Simulation summary

rVV10 predicts that PdTeO3 (space group No. 11) (+1% biaxial strain in (001), no Poisson relaxation) (remark: without LO-TO splitting) has a highest zone-center phonon frequency of 623 cm-1.

GFN1-xTB (tight binding) gives CV2 (space group No. 164) ([0001] axis strained by +3%, remaining dimensions unchanged) an energy relative to the unstrained cell of 8.145 meV/atom and a uniaxial stress, positive in tension of 6.114 GPa.

HSE06 hybrid DFT predicts that Bi3Pd2Fe2Zr4Sb (space group No. 5) has a calculated smallest direct gap of 1.329 eV.

TM gives ZnAg2SiS2Te2 (space group No. 5) a hole mass (harmonic mean over directions) of 0.855 m_e.

B1WC gives Sn2PbSiO8 (space group Cmmm) (on the lattice of Sn2GeSiO8) a calculated band gap of 2.96 eV.

r2SCAN meta-GGA gives Li2SnGeS4 (space group I-42m) a calculated smallest direct gap of 2.102 eV.

rMS-RPBEl gives AuAs (space group No. 164) a volume of 21.4 Å³/atom.

MACE-MPA-0 (machine-learned potential) predicts that Sr2BaH3O3Br3 (space group No. 146) has a shear modulus (Hill average) of 9.71 GPa, a Young's modulus (Hill average) of 26.34 GPa, a highest zone-centre vibration of the computed cell of 3586 cm⁻¹, an energy of mixing from SrHOBr and BaHOBr in the P3m1 structure of -2.986 meV/atom, a Poisson's ratio (Hill average) of 0.357 and a longitudinal speed of sound in a polycrystal of 3.338 km/s.

HSEsol gives Sc2InN3 (space group Immm) a calculated smallest direct gap of 2.805 eV.

RPA@r2SCAN predicts that InZnZrHf (space group No. 99) has a formation energy of -0.24 eV/atom.

r2SCAN meta-GGA predicts that RuSrTeO6 (space group No. 149) (uniaxial [0001] strain of -1.6%) has a largest spin moment on one atom of 1.300 μB, an energy relative to the unstrained cell of 1.018 meV/atom and a uniaxial stress, positive in tension of -1.435 GPa.

r2SCAN meta-GGA gives VTa5N6 (space group No. 174) (remark: doubtful) a density of states within about 0.4 eV of the Fermi level of 0.139 states/eV per atom.